{"compound": "Sc2NiPtCu2Sn2", "space_group": "P-4m2", "method": "DFT-PBEsol", "remark": "doubtful", "reflectance at 589 nm [%]": 53.94, "real refractive index (589 nm)": 2.786}